Task: estimate the mBEEF result for CsNa2H3 in Immm (remark: doubtful: it includes the strain energy of another functional's geometry).
Answer: heat of formation -0.29 eV/atom

Task: estimate the LDA result for Ag3Hg2In3Se8 in P-4 (remark: doubtful: it includes the strain energy of another functional's geometry).
Answer: heat of formation -0.29 eV/atom

Task: estimate the PET-MAD-S 1.6 (machine-learned potential) result for MgCdAgInS4 in Cm.
Answer: heat of formation -0.90 eV/atom

Task: estimate the MACE-MPA-0 (machine-learned potential) result for CsCl-type iron monosilicide.
Answer: heat of formation -0.52 eV/atom
When FeSi (cubic, P213) is measured, the formation enthalpy is -80.4 kJ/mol.